ZrTi3Nb2Sb2 (zirconium titanium niobium antimonide) (I4mm); RPA@r2SCAN; enthalpy of mixing ΔH_mix from the P4/mmm end members Ti2NbSb and Zr2NbSb: 29.09 meV/atom